Computed values

Task: estimate the TASK result for N_O near the a-SiO2/a-InGaZnO4 interface (0.3 Å into the amorphous SiO2 from interface 1, at a site bonded to 1 In + 1 Si + 1 Zn) (remark: one site in one model; shallow levels aren't counted; includes a wider rearrangement of the stack; a more oxidized form may be more stable; its depth differs with its charge).
Answer: equilibrium trap charge state with E_F at E_v of a-InGaZnO4 5 e and q at E_F = E_CBM of amorphous InGaZnO4 -1 e